First-principles data

Crystal	System	Method	Remark	ΔΔE_TS (covered − clean, each vs. gas phase) [eV]
reaction Ru(cymene)(chd)* → Ru(cyclo[CH2CHCHCHCHCH])(cymene)* + H* on Ru(10-15) precovered with 5.9 O per nm²	1.69 nm² cell, chd: 1,3-cyclohexadiene, cymene: p-cymene	RPBE//rev-vdW-DF2	the barrier may be far too high, as the path may not begin at the reactant's lowest pose; the layer rearranges into a higher form than its reference, and a lower one may exist; the search may have missed a lower arrangement of the layer; it binds differently on the clean surface	3.15
Si3H8* → SiH3SiHSiH3* + H* on I-precovered, Si-terminated Mo3Si(110) (5.9 I/nm²)	supercell area of 1.35 nm²	r2SCAN+rVV10//rev-vdW-DF2	the same calculation in rev-vdW-DF2 missed its lab check on clean surfaces' barriers; the layer rearranges into a higher form than its reference, and a lower one may exist; it binds differently on the clean surface	2.58
SiH3N(CH3)2* → N(CH3)2* + SiH3* on the (110) face of CsCl-type RuSi, Ru/Si-terminated, with an Si precoverage of 14.4 per nm²	supercell area of 0.97 nm²	optB88-vdW//rev-vdW-DF2	the same calculation in rev-vdW-DF2 missed its lab check on clean surfaces' barriers; it binds differently on the clean surface	0.74
reaction Ti(N(CH3)2)3(Cp)* → Ti(CH3NCH2)(N(CH3)2)2(Cp)* + H* on Si-terminated C54-TiSi2(111) precovered with 3.3 N(CH3)2 per nm²	supercell area of 1.82 nm²	optB88-vdW//rev-vdW-DF2	the same calculation in rev-vdW-DF2 missed its lab check on clean surfaces' barriers; the surface itself rearranges; it binds differently on the clean surface	0.67